Computed values

La2PtSn4 (space group Amm2) was studied in r2SCAN, where its Sn 5s orbital occupancy per atom equals 1.4, its mean energy of the filled tin 5s states measured from the Fermi level equals -7.35 eV, its Sn 5p orbital occupancy per atom equals 2.7 and its mean energy of the filled tin 5p states measured from the Fermi level equals -2.54 eV.
Within r2SCAN+U, Rb3Ac3PuO8 (space group R-3m) is found to have a Rb 4p orbital occupancy per atom of 5.9, a centroid of the occupied Rb 4p PDOS (E_VBM = 0) of -11.05 eV, an Ac 6d orbital occupancy per atom of 1.1, a centroid of the occupied Ac 6d PDOS (E_VBM = 0) of -2.56 eV, an Ac 5f orbital occupancy per atom of 0.4 and a centroid of the occupied Ac 5f PDOS (E_VBM = 0) of -1.99 eV.
Zr2NiRhCu2In2 (space group P-4m2) was studied in r2SCAN, where its Zr 4d orbital occupancy per atom equals 3.2, its mean energy of the filled zirconium 4d states measured from the Fermi level equals -2.41 eV, its Ni 3d orbital occupancy per atom equals 8.9, its mean energy of the filled nickel 3d states measured from the Fermi level equals -1.74 eV, its Rh 4d orbital occupancy per atom equals 8.4 and its mean energy of the filled rhodium 4d states measured from the Fermi level equals -2.52 eV.
Sc₃RuIn₃Ge₂ (space group P-62m) was studied in r2SCAN, where its Sc 3d orbital occupancy per atom equals 1.8, its mean energy of the filled scandium 3d states measured from the Fermi level equals -1.97 eV, its Ru 4d orbital occupancy per atom equals 7.6, its mean energy of the filled ruthenium 4d states measured from the Fermi level equals -1.84 eV, its In 5s orbital occupancy per atom equals 1.0 and its mean energy of the filled indium 5s states measured from the Fermi level equals -6.39 eV.
Within r2SCAN+rVV10, C₄H₁₄Cl₂N₂O₆Zn (space group C2/c) is found to have a C 2p orbital occupancy per atom of 2.3, a centroid of the occupied C 2p PDOS (E_VBM = 0) of -5.21 eV, an O 2p orbital occupancy per atom of 4.8, a centroid of the occupied O 2p PDOS (E_VBM = 0) of -3.08 eV, a Cl 3p orbital occupancy per atom of 5.7 and a centroid of the occupied Cl 3p PDOS (E_VBM = 0) of -0.75 eV.
LaAlGe (space group P6₃/mmc) was studied in r2SCAN, where its Ge 4s orbital occupancy per atom equals 1.2, its mean energy of the filled germanium 4s states measured from the Fermi level equals -9.67 eV, its Ge 4p orbital occupancy per atom equals 3.0 and its mean energy of the filled germanium 4p states measured from the Fermi level equals -3.37 eV.
RuBrCl6 (space group C2/c) was studied in r2SCAN+rVV10, where its Ru 4d orbital occupancy per atom equals 6.1, its centroid of the occupied Ru 4d PDOS (E_VBM = 0) equals -3.59 eV, its Br 4p orbital occupancy per atom equals 4.8, its centroid of the occupied Br 4p PDOS (E_VBM = 0) equals -1.88 eV, its Cl 3p orbital occupancy per atom equals 5.2 and its centroid of the occupied Cl 3p PDOS (E_VBM = 0) equals -2.18 eV.
Within r2SCAN+U, NaAc₂WO₆ (space group R-3) is found to have an O 2p orbital occupancy per atom of 4.8 and a centroid of the occupied O 2p PDOS (E_VBM = 0) of -4.07 eV.